Within rev-vdW-DF2//r2SCAN+rVV10, N,N-dimethylaniline adsorbed on pristine TiN(100) (1.16 nm² cell) (remark: not checked against measurements) is found to have a molecular adsorption energy (negative if bound) of -1.21 eV.